Calculated properties

* Zn7S4Se3 in R3m, R3m order with 43% unlike pairs: SevenNet-0+D3(BJ) (machine-learned potential) energy relative to the R3m ordering with 14% unlike pairs 0.633 meV per atom